Compound	Symmetry	Functional	Remark	Compression modulus [GPa]
orthorhombic Sc2ZrNiCu2Al2Ga	Amm2	DFT (r2SCAN)	-	119
Ni3AgAl2	P4/mmm	DFT (r2SCAN)	-	162
Pd2Cu3Ag2	Cm	EAM (force field)	-	140
monoclinic Sc4CoSb (scandium cobalt antimonide)	C2/c	PET-OMat-S+D3(BJ) (machine-learned potential)	-	69
tetragonal Be2GeSiP4	I-4	DFT-PBEsol	-	94
cubic intermetallic TiNi5	F-43m	SevenNet-l3i5 (machine-learned potential)	-	228
Sr2UNiO6	Fm-3m	DFT-PBEsol	-	138
trigonal HfTi2MoN4 (hafnium titanium molybdenum nitride)	P-3m1	DFT-PBEsol	-	292
tetragonal MgZnSi2P4	I-4	PET-OMat-S (machine-learned potential)	-	77
tetragonal LiZnPO4	I-4	MACE-MPA-0 (machine-learned potential)	-	63
monoclinic Ga4TeSeS2	Cm	PET-OMAD-S+D3(BJ) (machine-learned potential)	-	37
tetragonal TaNi4P2 (tantalum nickel phosphide)	P4_2/mnm	DFT-PBEsol	-	243
orthorhombic Ga2Al3P4As	Imm2	DFT-PBEsol	-	83
orthorhombic intermetallic Rh5Sn	Cmmm	SevenNet-l3i5 (machine-learned potential)	-	222
rhombohedral intermetallic MgY2Ni9	R3m	DFT (r2SCAN)	-	146
tetragonal intermetallic CaNb2Ru3	P4/mmm	DFT (r2SCAN)	-	140
hexagonal VGe2 (vanadium germanide)	P6_222	PET-OMat-S (machine-learned potential)	-	131
tetragonal intermetallic IrNi3CuAl5	P4mm	DFT-PBEsol	-	176
rhombohedral ZrNb2CrC4 (zirconium niobium chromium carbide)	R3m	DFT-PBEsol	-	281
orthorhombic intermetallic LaYIrGa	Amm2	DFT-PBEsol	-	83
Sc5Ru4Au	P4/mmm	DFT-PBEsol	-	146
MgCu6Zn6	P6/mmm	PET-MAD-S 1.6 (machine-learned potential)	-	105
tetragonal CdGa2SiAs4	I-42m	DFT (r2SCAN)	-	70
monoclinic W4S6TeSe	Pm	GFN1-xTB (tight binding)	doubtful: it relaxed to a cell whose proportions differ from the given one's by over 8%	69
monoclinic intermetallic Pt7Ag5	P2/m	DFT-PBEsol	-	204
monoclinic MgLi2SiSe2S2	C2	DFT (r2SCAN)	-	42
hexagonal intermetallic Rh3Co7	P-6m2	DFT-PBEsol	-	245
tetragonal intermetallic Zr5RuCo4	P4/mmm	MACE-MPA-0 (machine-learned potential)	-	136
monoclinic Y3Ag2Si4 (yttrium silver silicide)	C2/m	DFT-PBEsol	-	98
monoclinic La8P4SeS2	C2/m	PET-OMat-S (machine-learned potential)	-	64
rhombohedral CdHg3Se2Te2	R3m	MACE-MPA-0 (machine-learned potential)	-	38
trigonal RbLiPdF6 (rubidium lithium palladium fluoride)	P312	PET-MAD-S 1.6 (machine-learned potential)	-	29